First-principles data

1. Pt12Ni3Mn (P4/mmm): DFT (r2SCAN) electronic DOS at the Fermi energy 1.21 per eV per atom
2. FeY2Si2 (C2/m): DFT (r2SCAN) mean Bader basin volume V_Bader of Y 16.2 Å³, mean Bader basin volume V_Bader of Fe 16.5 Å³, mean Bader basin volume V_Bader of Si 24.2 Å³
3. CuTl2F8 (C2/m): DFT (r2SCAN) magnitude of the Cu spin magnetic moment with spin-orbit coupling 0.76 μ_B
4. Mo7La7O30 (R-3): r²SCAN+U shear modulus of elasticity 55.5 GPa, modulus of elasticity in tension 143 GPa, Poisson's ratio σ 0.29, crystallographic density D_x 6.09 g cm⁻³, incompressibility K 114 GPa, universal elastic anisotropy index 0.43